DFT results

formula; space group; functional; result
Fe₂Cs₄O₅; C2/c; r2SCAN+U shifted to the HSE06 gap; "refractive index at long wavelengths 1.83; electronic permittivity 3.35; refractive index at 589 nm 1.88; birefringence at long wavelengths 0.098; birefringence at 589 nm 0.117; Abbe number 23"
Rb2Ti4O9; C2/m; r2SCAN shifted to the HSE06 gap; "refractive index at long wavelengths 2.00; electronic permittivity 4.01; refractive index at 589 nm 2.06; birefringence at long wavelengths 0.093; birefringence at 589 nm 0.097; Abbe number 27"
CsCeSiSe4; P212121; r2SCAN+rVV10 shifted to the HSE06 gap; "refractive index at long wavelengths 2.12; electronic permittivity 4.48; refractive index at 589 nm 2.18; birefringence at long wavelengths 0.069; birefringence at 589 nm 0.084; Abbe number 25"
Cu₄OF₆; P1; r2SCAN shifted to the HSE06 gap; "refractive index at long wavelengths 1.72; electronic permittivity 2.97; refractive index at 589 nm 1.76; birefringence at long wavelengths 0.117; birefringence at 589 nm 0.133; Abbe number 25"
Pa2O3Br4; C2/m; r2SCAN+rVV10 shifted to the HSE06 gap; "refractive index at long wavelengths 2.23; electronic permittivity 4.95; refractive index at 589 nm 2.35; birefringence at long wavelengths 0.128; birefringence at 589 nm 0.187; Abbe number 12"
BaVMo2O8; P-3m1; r2SCAN+U shifted to the HSE06 gap; "refractive index at long wavelengths 2.23; electronic permittivity 4.99; refractive index at 589 nm 3.57; birefringence at long wavelengths 0.154; birefringence at 589 nm 1.304; onset of direct absorption at 1 per μm 1.88 eV"
Fe₄Sr₄O₁₁; Pnnm; r2SCAN+U shifted to the HSE06 gap; "refractive index at long wavelengths 3.33; electronic permittivity 11.1; refractive index at 589 nm 2.01; birefringence at long wavelengths 0.735; birefringence at 589 nm 1.114; onset of direct absorption at 1 per μm 0.77 eV"
V₄SnO₁₂; C2; r2SCAN shifted to the HSE06 gap; "refractive index at long wavelengths 2.01; electronic permittivity 4.03; refractive index at 589 nm 2.08; birefringence at long wavelengths 0.089; birefringence at 589 nm 0.093; Abbe number 21"